A Ga atom (bonded to 5 O; 3.38 Å from the defect) at an O vacancy holding one H (charge +1; as H on metal; the missing O was bonded to 1 In, 1 Ga and 1 Zn; nearest metals Ga at 1.7 Å, Zn at 2.1 Å, In at 2.3 Å, Zn at 2.8 Å and Zn at 3.0 Å) in InGaZnO4 in the amorphous state was studied in r2SCAN meta-GGA (remark: not checked against measurements; a learned potential made the glass; without the cell's charged background, about 0.2 eV higher per unit of positive charge; with the core hole its sign may differ), where its initial-state gallium 1s core-electron binding energy minus its mean value in the film without defects equals -0.03 eV and its initial-state ΔBE(Ga 1s) vs. the same atom without the defect equals 0.06 eV.